- 1:2 ordered perovskite Ba3CoTa2O9: WC (remark: doubtful: it includes the strain energy of another functional's geometry) heat of formation -3.0 eV atom⁻¹
- tetragonal ordered Hf0.5Zr0.5S2 (space group P-4m2, no. 115): PET-OMat-S (machine-learned potential) heat of formation -1.3 eV atom⁻¹
- cubic O6 Pb1 Sn1 Sr1 Zr1 (space group F-43m, no. 216): r²SCAN+rVV10 heat of formation -2.6 eV atom⁻¹
- CsCl-type TiZn: DFT (r2SCAN) heat of formation -0.2 eV atom⁻¹
- trigonal In1 N3 Sc2 (space group P-3m1, no. 164): DFT (PBEsol) heat of formation -1.3 eV atom⁻¹
- orthorhombic Co1 H1 S2 (space group Cmcm, no. 63): DFT (PBEsol) heat of formation -0.3 eV atom⁻¹
- Cd4HgS5 (space group P3m1), P3m1 order with 10% unlike pairs: DFT (PBEsol) heat of formation -0.5 eV atom⁻¹
- tetragonal Cu2 S4 Zn1 Zr1 (space group I-4, no. 82): DFT (PBE) heat of formation -0.8 eV atom⁻¹
- rhombohedral Sc2 Se2 Te1 (space group R3m, no. 160): DFT-LDA heat of formation -1.6 eV atom⁻¹
- orthorhombic B3 Ga1 N3 Sb1 (space group Pmm2, no. 25): SevenNet-l3i5 (machine-learned potential) (remark: doubtful: it includes the strain energy of another functional's geometry) heat of formation 0.1 eV atom⁻¹
- TiYAl2O6 (space group P4/mmm): DFT (PBE) heat of formation -2.7 eV atom⁻¹
- tetragonal Hg1 Na1 P1 (space group P4/nmm, no. 129): DFT (PBE) heat of formation -0.2 eV atom⁻¹